Simulation summary

| crystal | symmetry | case | theory | result | experiment |
|---|---|---|---|---|---|
| TiGa | P-1, triclinic | - | DFT-r2SCAN | lattice constant a 3.680 Å; lattice constant b 3.680 Å; lattice constant c 9.980 Å | - |
| Mg2Pt3Si | R-3m, rhombohedral | - | DFT-PBEsol | lattice constant a 5.409 Å; lattice constant c 11.29 Å; density 11.53 g/cm³; mean distance to the nearest neighbour 2.568 Å; mean distance from Mg to its 16 nearest neighbours 3.053 Å | - |
| SnGe2SiSe8 | P2, monoclinic | - | DFT-HSE06 | lattice constant a 6.031 Å; lattice constant b 9.657 Å; lattice constant c 6.048 Å | - |
| Li2MgGeS4 | I-4, tetragonal | - | DFT-HSE06 | lattice constant a 5.622 Å; lattice constant c 10.59 Å | - |
| BaCu2SnSe4 | Ama2 | In substituting for Sn, 1 in 4 | DFT-r2SCAN | lattice constant a 11.02 Å; lattice constant b 11.42 Å; lattice constant c 6.791 Å; mean distance from the doped site to its 4 nearest neighbours 2.595 Å; change in volume per atom -0.037 % | - |
| chalcopyrite zinc silicon phosphide | I-42d, tetragonal | - | DFT-PBEsol | lattice constant a 5.356 Å; lattice constant c 10.45 Å; density 3.445 g/cm³; mean distance to the nearest neighbour 2.278 Å; mean distance from P to its 4 nearest neighbours 2.301 Å | a = 5.407, c = 10.451 Å (tetragonal), density 3.39 g/cm³ (X-ray) |
| Ca4TiN4 | P-1, triclinic | P_N (site 2 of 4), on 1 of 16 sublattice sites | DFT-HSE06 | lattice constant a 6.003 Å; lattice constant b 5.970 Å; lattice constant c 9.348 Å; mean distance from the doped site to its nearest neighbour 2.378 Å; change in volume per atom 3.653 % | - |
| Sr2Ag6Sn | - | (10-10) film, about 10 Å thick (on the ordered crystal's own axes) | DFT-PBEsol | lattice constant a 5.954 Å; lattice constant b 6.506 Å; mean distance to the nearest neighbour 2.863 Å; height between the outermost atoms 8.717 Å | - |
| In4GaAl2As7 | Cm, monoclinic | Ge_As (site 3 of 7), on 1 of 21 sublattice sites | DFT-r2SCAN | lattice constant a 13.88 Å; lattice constant b 4.188 Å; lattice constant c 12.55 Å; mean distance from the doped site to its 4 nearest neighbours 2.498 Å; change in volume per atom 0.167 % | - |
| ScRhGa5 | P4/mmm, tetragonal | - | DFT-r2SCAN | lattice constant a 4.207 Å; lattice constant c 6.639 Å | - |
| MgLaCoAl2 | P4/mmm, tetragonal | - | DFT-r2SCAN | lattice constant a 4.573 Å; lattice constant c 4.762 Å | - |
| HfPd6In | P4/mmm | - | DFT-r2SCAN | lattice constant a 3.993 Å; lattice constant c 7.976 Å | - |
| LaSbP2 | Cm, monoclinic | Ba_La, on 1 of 9 sublattice sites | DFT-r2SCAN | lattice constant a 11.48 Å; lattice constant b 3.982 Å; lattice constant c 4.409 Å; mean distance from the doped site to its 9 nearest neighbours 3.277 Å; change in volume per atom 1.690 % | - |
| GaAl5Sb6 | R3, rhombohedral | - | DFT-r2SCAN | lattice constant a 7.531 Å; lattice constant c 21.51 Å | - |
| lanthanum(III) tungstate (La2W3O12) | C2/c, monoclinic | Cr_W (4-fold site), on 1 of 6 sublattice sites | DFT-HSE06 | lattice constant a 7.953 Å; lattice constant b 11.96 Å; lattice constant c 11.50 Å; mean distance from the doped site to its 4 nearest neighbours 1.630 Å; change in volume per atom -0.762 % | - |
| MnCo7 | P4/mmm, tetragonal | - | DFT-PBEsol | lattice constant a 3.459 Å; lattice constant c 6.912 Å | - |
| Co3CuAl3 | R3m, rhombohedral | Hg_Al (next to 6 Al and 6 Co), Hg doping level: 16.7% | DFT-PBEsol | lattice constant a 2.695 Å; lattice constant c 42.83 Å; mean distance from the doped site to its 12 nearest neighbours 2.737 Å; change in volume per atom 4.425 % | - |
| hexagonal gadolinium oxide | - | - | DFT-PBEsol | lattice constant a 3.705 Å; lattice constant c 5.834 Å; density 8.677 g/cm³; mean distance to the nearest neighbour 2.299 Å; shortest distance between two atoms 2.229 Å | Gd2O3 (phase not stated): density 7.41 g/cm³ (theoretical density) |
| Cd4SnSe5 | C2/m | Al substituting for Cd (site 1 of 2), 1 in 12 | DFT-r2SCAN | lattice constant a 7.024 Å; lattice constant b 4.057 Å; lattice constant c 16.76 Å; mean distance from the doped site to its 6 nearest neighbours 2.631 Å; change in volume per atom -0.537 % | - |
| Fe7Co5Pd2 | P4/mmm, tetragonal | Zn_Fe (site 3 of 4), Zn doping level: 7.14% | DFT-PBEsol | lattice constant a 2.747 Å; lattice constant c 21.67 Å; mean distance from the doped site to its 13 nearest neighbours 2.643 Å; change in volume per atom 0.282 % | - |
| BeAg2SiS4 | I-4 | Ge substituting for Si, 1 in 5 | DFT-r2SCAN | lattice constant a 5.636 Å; lattice constant c 9.688 Å; mean distance from the doped site to its 4 nearest neighbours 2.229 Å; change in volume per atom 0.675 % | - |
| HfSiC2 | P-4m2, tetragonal | Ga_Si, on 1 of 8 sublattice sites | DFT-r2SCAN | lattice constant a 3.321 Å; lattice constant c 4.785 Å; mean distance from the doped site to its 4 nearest neighbours 2.131 Å; change in volume per atom 1.005 % | - |
| Ag2CdSnS4 | Pmn21 | Zn substituting for Ag, 1 in 8 | DFT-r2SCAN | lattice constant a 8.146 Å; lattice constant b 7.149 Å; lattice constant c 6.743 Å; mean distance from the doped site to its 4 nearest neighbours 2.372 Å; change in volume per atom -0.211 % | - |
| CoAuSn2 | P-3m1, trigonal | Ni_Co, on 1 of 9 sublattice sites | DFT-r2SCAN | lattice constant a 4.097 Å; lattice constant c 5.311 Å; mean distance from the doped site to its 8 nearest neighbours 2.634 Å; change in volume per atom 0.175 % | - |